Simulation summary

Formula & Symmetry & measured & Functional & Spontaneous electric polarisation (Ps) [μC/cm²] \\
\hline
aluminum nitride (AlN) & #31 & AlN (wurtzite, P63mc): spontaneous polarisation = 5.5 μC/cm² (along c, magnitude, from stacking fault potential, uncertainty 0.032, electron holography) & r2SCAN, at 0 K, by one route & 90.8 \\
Rb₄Bi₃SbF₁₆ & #1 & - & PBEsol, at 0 K, by one route & 21.5 \\
RbGeI3 & Pna21 & - & r2SCAN+rVV10, at 0 K, by one route & 10.5 \\
MgMn₂F₆ & #146 & - & r2SCAN+U, at 0 K, by one route & 37.4 \\
LiMnF₃ & #158 & - & r2SCAN+U, at 0 K, by one route & 56.6 \\
Zn₃FeTi₄O₁₂ & #146 & - & r2SCAN, at 0 K, by one route & 118.6 \\
Pb4HfTi3O12 & I4mm & - & r2SCAN, at 0 K, by one route & 95.4 \\
barium oxide (BaO) & #194 & - & r2SCAN, at 0 K, by one route & 0 \\
bismuth ferrite (BiFeO₃) & #8 & BiFeO3 (R3c): spontaneous polarisation = 100 μC/cm² & r2SCAN+U, at 0 K, by one route & 150.8 \\
Cu₂Hg₂Cd₂In₂SnS₉ & #1 & - & r2SCAN+rVV10, at 0 K, by one route & 43.0 \\
Bi2MnTiO6 & Pc & - & r2SCAN+U, at 0 K, by one route & 96.0 \\
Bi₂Ge₄Se₇ & #8 & - & r2SCAN+D4, at 0 K, by one route & 47.4 \\